| formula | symmetry | theory | atomic volume [Å³ per atom] |
|---|---|---|---|
| O₁₆SiV₃Y₄ | #8 | r2SCAN+U | 13 |